Compound  System  Method  Remark  Mixing energy relative to isostructural In5GaSe6 and Al5GaSe6 sheets [meV per atom]
Al3In2GaSe6  sheet  optB86b-vdW  doubtful: it includes the strain energy of another functional's geometry  -12.23
GaIn4AlSe6  two-dimensional crystal  PBE  doubtful: the cell and its end members may not have kept one structure  -0.726